Computed values

| crystal | system | functional | remark | ΔE_B(O 1s, initial state) with respect to the pristine-film O average [eV] | O 1s binding energy shift without final-state effects, relative to the same atom in the absence of the defect [eV] |
|---|---|---|---|---|---|
| InGaZnO4 (amorphous, low density, 4.75 g/cm³) | O atom (bonded to 1 In and 2 Zn; 3.35 Å from the defect) at interstitial H (charge +1; as a hydroxyl; nearest metals Ga at 2.4 Å, Zn at 2.5 Å, Zn at 2.7 Å, Zn at 2.7 Å and Zn at 3.2 Å) | r²SCAN | not checked against measurements; a learned potential made the glass; without the cell's charged background, about 0.2 eV higher per unit of positive charge; with the core hole its sign may differ | 0.12 | 0.19 |